First-principles data

compound, symmetry, method, result
tetragonal BaCu2As2, No. 139, isotropic Eliashberg theory in r2SCAN, Tc obtained from the isotropic Eliashberg equations with the r²SCAN functional 4.9 K
MnCo2As, Cmcm, r²SCAN, E_f -0.20 eV/atom
beta-Ag3VO4, -, HSE, calculated Eg (direct) 2.32 eV
orthorhombic CsAu5Se3, No. 51, GGA-PBE, V/N 35.0 Å³/atom